Simulation summary

compound, space group, case, functional, result
Bi2O2Se, I4/mmm, +4.5% shear strain between [001] and [110], AM05, energy relative to the unstrained cell 2.173 meV/atom; shear stress 0.912 GPa
B3N2P, I-4m2, "-2.4% uniaxial strain along [110], other dimensions held", GAM, "energy relative to the unstrained cell 7.851 meV/atom; uniaxial stress, positive in tension -13.08 GPa"
As4S3O, P1, +3% biaxial strain in the (001) plane, rVV10, "energy relative to the unstrained cell 8.842 meV/atom; mean in-plane stress, positive in tension 1.967 GPa"
galena (PbS), Fm-3m, +0.5% uniaxial strain along [110], optB88-vdW, "energy relative to the unstrained cell 0.135 meV/atom; uniaxial stress, positive in tension 0.308 GPa"
CsScGeBr6, P312, +4.5% shear strain between [11-20] and [0001], r2SCAN meta-GGA, energy relative to the unstrained cell 1.170 meV/atom; shear stress 0.200 GPa
TiTaNi2Al4, Pmm2, -1% uniaxial strain along [001], PET-OMat-S (machine-learned potential), "energy relative to the unstrained cell 0.674 meV/atom; uniaxial stress, positive in tension -1.443 GPa"
tetragonal PbTiO3, P4mm, +3% biaxial strain in the (110) plane, DFT-LDA, "energy relative to the unstrained cell 14.16 meV/atom; mean in-plane stress, positive in tension 5.986 GPa"
IrPS, P2_13, +3.6% uniaxial strain along [001], DFT (PBEsol), "energy relative to the unstrained cell 24.26 meV/atom; uniaxial stress, positive in tension 14.06 GPa"